Computed values

compound; case; functional; remark; unrelaxed removal energy of neutral HBr (all atoms fixed) [eV]
m-HfO2(-111) + 6.9 HBr nm⁻² (added to the bare surface); recoil ejection of HBr from the surface, 1.31 nm² cell at 0 K, HBr (no covalent bonds to the surface, Br highest) kicked as a whole along the outward normal; r2SCAN+rVV10 on r2SCAN geometries; not checked against measurements; 0.48